Compound	Symmetry	Case	experimental value	Method	Remark	Result
PtSn₄S₁₀	P3̄m1, #164	-	-	DFT (LDA)	-	directionally averaged hole effective mass (harmonic mean) 1.998 m_0
MgC₂	P4₂/mnm, #136	under biaxial strain of +1.5% in the (110) plane	-	hybrid DFT (HSE06)	doubtful	directionally averaged hole effective mass (harmonic mean) 1.443 m_0
CBr₃F	Pnma, #62	at p = 6 GPa	-	TASK	-	directionally averaged hole effective mass (harmonic mean) 1.705 m_0
Mg5B3O9F	Cm	-	-	DFT-PBEsol	doubtful	directionally averaged hole effective mass (harmonic mean) 4.105 m_0
6H-SiC	P6₃mc, #186	strained +3.6% in shear between [112̄0] and [11̄00]	SiC (6H, P63mc): hole mass 1 m_e (p-type, Hall measurements)	DFT (r2SCAN)	-	directionally averaged hole effective mass (harmonic mean) 0.636 m_0; strain energy 8.668 meV/atom; shear stress 7.470 GPa
M-type LuTaO₄	C2/c, #15	under biaxial strain of -1% in the (001) plane	-	DFT-PBEsol	-	directionally averaged hole effective mass (harmonic mean) 1.766 m_0; strain energy 2.247 meV/atom; mean in-plane stress σ∥ (positive = tensile) -2.788 GPa
Sc₂Al₂B₃N₇	Imm2, #44	lattice parameters set to Ga₂Al₂B₃N₇ values	-	TASK	doubtful	directionally averaged hole effective mass (harmonic mean) 1.741 m_0
LaYAl2O6	Imm2	+1.6% uniaxial strain along [100], other dimensions held	-	DFT (r2SCAN)	-	directionally averaged hole effective mass (harmonic mean) 1.655 m_0; strain energy 2.991 meV/atom; tension-positive uniaxial stress 6.020 GPa
CaSn₂Te₃	P3̄m1, #164	-	-	DFT-PBEsol	-	directionally averaged hole effective mass (harmonic mean) 0.121 m_0; GH 26.36 GPa; Young's modulus (Voigt–Reuss–Hill average) 66.11 GPa; C11 77.35 GPa; C12 20.85 GPa
PdS2Br6	P-1	-	-	r²SCAN+D3(BJ)	doubtful	directionally averaged hole effective mass (harmonic mean) 1.506 m_0
KTlO	C2/m, #12	-1.2% uniaxial deformation along [010]	-	WC	-	directionally averaged hole effective mass (harmonic mean) 1.497 m_0; strain energy 0.522 meV/atom; tension-positive uniaxial stress -0.616 GPa
CO2	P42/mnm	-	-	HSE06+D3	doubtful	directionally averaged hole effective mass (harmonic mean) 3.481 m_0
LiHg2InSe2S2	P-4	-1% biaxial strain in the (001) plane	-	DFT-PBEsol	-	directionally averaged hole effective mass (harmonic mean) 0.244 m_0; strain energy 0.783 meV/atom; mean in-plane stress σ∥ (positive = tensile) -0.443 GPa
C₆H₁₁AuCl₂S₃	P2₁2₁2₁, #19	uniaxial strain ∥ [001]: +2%, transverse dimensions constant	-	rVV10	-	directionally averaged hole effective mass (harmonic mean) 4.936 m_0; strain energy 0.322 meV/atom; tension-positive uniaxial stress 0.408 GPa
C20H19NO4	P-1	-1.2% biaxial strain in the (010) plane	-	rVV10	doubtful	directionally averaged hole effective mass (harmonic mean) 4.234 m_0
As₄Te₃S₃	Cm, #8	under biaxial strain of +1.2% in the (001) plane	-	rev-vdW-DF2	-	directionally averaged hole effective mass (harmonic mean) 0.841 m_0; strain energy 1.432 meV/atom; mean in-plane stress σ∥ (positive = tensile) 0.771 GPa